Computed values

We ran DFT-PBEsol on delta′-NNb ((0001) biaxial strain, ε = +1%) and found that its strain normal to the (0001) plane is -0.525 %. We ran DFT-PBEsol on alpha-Ti in P63/mmc (+1.6% biaxial strain in the (0001) plane) and found that its strain normal to the (0001) plane is -1.327 %. When BGaP$_{2}$ in P3m1, no. 156 ((0001) biaxial strain, ε = -2%) is calculated with DFT-PBEsol, the strain normal to the (0001) plane is 0.609 %. We ran DFT (r2SCAN) on AuGeLa in P6$_{3}$mc, no. 186 ((0001) biaxial strain, ε = +0.75%) and found that its strain normal to the (0001) plane is -0.906 %. When GeMgN$_{2}$ in R3m, no. 160 ((0001) biaxial strain, ε = -2.4%) is calculated with DFT-PBEsol, the strain normal to the (0001) plane is 0.953 %. We ran DFT-PBEsol on O3-NaO$_{2}$Rh in R-3m, no. 166 ((0001) biaxial strain, ε = -1.5%) and found that its strain normal to the (0001) plane is 1.428 %. When AlB2-type B$_{2}$Ti ((0001) biaxial strain, ε = -4.5%) is calculated with DFT-PBEsol, the strain normal to the (0001) plane is 2.186 %. We ran DFT-PBEsol on B4 OZn ((0001) biaxial strain, ε = -1%) and found that its strain normal to the (0001) plane is 1.020 %. We ran rev-vdW-DF2 on C in R-3m, no. 166 ((0001) biaxial strain, ε = -1.2%) and found that its strain normal to the (0001) plane is -0.312 %. When 1T-S$_{2}$Sn ((0001) biaxial strain, ε = +2%) is calculated with PBE+D3(BJ) (remark: doubtful), the strain normal to the (0001) plane is -1.756 %. When Ba$_{2}$N in R-3m, no. 166 ((0001) biaxial strain, ε = +2%) is calculated with DFT-PBEsol, the strain normal to the (0001) plane is -0.645 %. When N$_{2}$SiZn in R3m, no. 160 ((0001) biaxial strain, ε = +0.75%) is calculated with PBE+D3(BJ), the strain normal to the (0001) plane is -0.370 %. When ordered In$_{0.5}$Al$_{0.5}$N in R3m, no. 160 ((0001) biaxial strain, ε = +0.5%) is calculated with DFT-PBEsol, the strain normal to the (0001) plane is -0.258 %. When O3-NaO$_{2}$Sc in R-3m, no. 166 ((0001) biaxial strain, ε = +1%) is calculated with DFT-PBEsol, the strain normal to the (0001) plane is -0.460 %. We ran DFT (r2SCAN) on α-GeTe ((0001) biaxial strain, ε = +1.5%) and found that its strain normal to the (0001) plane is -1.510 %. We ran DFT-PBEsol on BeSeTeZn in P3m1, no. 156 ((0001) biaxial strain, ε = -1%) and found that its strain normal to the (0001) plane is 0.462 %. When B$_{2}$PSb in R3m, no. 160 ((0001) biaxial strain, ε = +1%) is calculated with DFT-PBEsol, the strain normal to the (0001) plane is -0.264 %. When AlN$_{2}$Y in P3m1, no. 156 ((0001) biaxial strain, ε = +3%) is calculated with DFT-PBEsol, the strain normal to the (0001) plane is -3.650 %. When AlCTi$_{2}$ MAX phase in P6$_{3}$/mmc, no. 194 ((0001) biaxial strain, ε = +0.75%) is calculated with DFT-PBEsol, the strain normal to the (0001) plane is -0.336 %. We ran DFT-PBEsol on hexagonal PdTe ((0001) biaxial strain, ε = -0.75%) and found that its strain normal to the (0001) plane is 0.783 %. We ran DFT-PBEsol on α-Zr in P6$_{3}$/mmc, no. 194 ((0001) biaxial strain, ε = +2%) and found that its strain normal to the (0001) plane is -1.697 %. When ordered Sc$_{0.5}$In$_{0.5}$N in P3m1, no. 156 ((0001) biaxial strain, ε = +2.4%) is calculated with DFT-PBEsol, the strain normal to the (0001) plane is -4.072 %. We ran DFT-PBEsol on NiAs-type IrSn in P6$_{3}$/mmc, no. 194 ((0001) biaxial strain, ε = +1.6%) and found that its strain normal to the (0001) plane is -1.334 %. When Mg$_{2}$Sb$_{2}$Sr in P-3m1, no. 164 ((0001) biaxial strain, ε = +1%) is calculated with DFT-PBEsol, the strain normal to the (0001) plane is -0.666 %. When CoO$_{2}$Pt delafossite ((0001) biaxial strain, ε = +3%) is calculated with DFT-PBEsol, the strain normal to the (0001) plane is -1.500 %. We ran DFT (r2SCAN) on BaHgO$_{2}$ in R-3m, no. 166 ((0001) biaxial strain, ε = -0.5%) and found that its strain normal to the (0001) plane is 0.324 %. We ran DFT-PBEsol on Ca$_{2}$N in R-3m, no. 166 ((0001) biaxial strain, ε = -0.75%) and found that its strain normal to the (0001) plane is 0.155 %. When CaMg$_{2}$N$_{2}$ in P-3m1, no. 164 ((0001) biaxial strain, ε = -1.6%) is calculated with DFT-PBEsol, the strain normal to the (0001) plane is 1.067 %. We ran DFT-PBEsol on ordered Sc$_{0.5}$Ga$_{0.5}$N in P3m1, no. 156 ((0001) biaxial strain, ε = -1%) and found that its strain normal to the (0001) plane is 1.184 %. We ran DFT-PBEsol on Li$_{2}$N$_{2}$Zr in P-3m1, no. 164 ((0001) biaxial strain, ε = +0.8%) and found that its strain normal to the (0001) plane is -0.451 %. When ordered Mg$_{0.5}$Zn$_{0.5}$S$_{0.5}$Se$_{0.5}$ in P3m1, no. 156 ((0001) biaxial strain, ε = -0.5%) is calculated with DFT-PBEsol, the strain normal to the (0001) plane is 0.365 %. When wurtzite SiGe in P63mc (+2.4% biaxial strain in the (0001) plane) is calculated with DFT (r2SCAN), the strain normal to the (0001) plane is -0.552 %.